Simulation summary

We ran r²SCAN+rVV10 on polar orthorhombic (Pca21) HfO2 with Y on 6.25% of the cation sites and Nb on 6.25% of the cation sites (ε = 0% (biaxial), (001) film, Hf28Y2Nb2O64 SQS supercell, uniform P reversal along the tetragonal-mediated path) and found that its volume per cation at the transition state is 33.38 Å3 and its computed band-gap energy (at the transition state) is 3.68 eV.

We ran CCSD(T)//ωB97X-D3(BJ) on gaseous NiCl2(NHMe2) (name: dichloro(dimethylamine)nickel) (remark: not checked against measurements; a ground state's spin is unsure) and found that its adiabatic ionization energy (cation is a weakly bound complex of fragments) is 9.62 eV.

We ran CCSD(T)//ωB97X-D3(BJ) on the gas-phase dissociative ionization e⁻ + SiF3(StBu) → SiF3⁺ + StBu + 2 e⁻ (remark: not checked against measurements) and found that its minimum energy thermochemically required for the reaction at 0 K is 13.17 eV.

We ran HSE06 on a Ga dangling bond with three N back-bonds and added SH near the SiO2 interface on the polar faces of GaN (interface 1 (SiO2 on Ga-polar GaN(0001)), 0.7 Å into the GaN) (remark: one site in one model; the passivant also bonds to other atoms; its depth differs with its charge) and found that its integrated spin density in charge state 0 is 0.00 μB.

We ran r²SCAN on a Ga atom (bonded to 4 O; 2.41 Å from the defect) at an O vacancy holding one H (charge -1; as H on metal; the missing O was bonded to 1 In, 1 Ga and 1 Zn; nearest metals Ga at 1.7 Å, Zn at 1.7 Å, In at 2.4 Å, Ga at 2.6 Å and In at 2.9 Å) in amorphous InGaZnO4 (remark: such values missed their lab check; a learned potential made the glass; it may ionize in a larger cell; metals trap two of the electrons, and in HSE06 such forms are almost never as stable as charge +1) and found that its C_Q(⁷¹Ga) is 18.3 MHz and its EFG asymmetry parameter η is 0.82.

We ran LDA on r²SCAN+rVV10 geometries on a shorted capacitor of polar (Pca21) Hf0.5Zr0.5O2 (111) between Pt(111) electrodes (6 cation planes thick, ordered alloy, fcc Pt strained to fit the film, abrupt single-domain model, polarization counted from cubic fluorite, with Ta in place of all the outermost cations and 1/2 O added for each outermost cation at its top interface, polarized toward the top interface) (remark: not checked against measurements; an electrode reconstructed; an electrode reconstructed in the reference capacitor) and found that its electron barrier shift ΔΦe at the upper interface (nonstoichiometric minus stoichiometric) is -0.32 eV.

We ran PBEsol + Landauer transport on Zn on the Si site at the (011) twin boundary in MnP-type NiSi (1.51 at/nm² of solute) (remark: the same calculation in r2SCAN missed its lab check on pure metals' clean boundaries; the solute hardly binds there; the solute's site lies off the boundary plane; may not be converged) and found that its ΔγGB (specific resistance change from the clean GB) is 0.39 fΩ m², its Sharvin-corrected specific resistance is 2.17 fΩ m², its average reflection probability R is 55.3 % and its Landauer–Büttiker conductance per unit area is 0.2546 ×10¹⁵ S/m².

We ran ωB97M-V/SMD//B3LYP-D4 with no outer waters and a literature proton hydration energy on aqueous-phase dissociation according to [Hg(NO3)(H2O)5]⁺ ⇄ H⁺ + [Hg(NO3)(OH)(H2O)2] + 2 H2O (ligand, in any protonation state: nitrate) (remark: this method missed its lab check; the method's mean absolute error on like measurements is 4.1 log units) and found that its negative base-10 logarithm of the acid dissociation constant at 25 °C is -2.0 and its standard reaction Gibbs energy at 25 °C is -11.7 kJ mol⁻¹.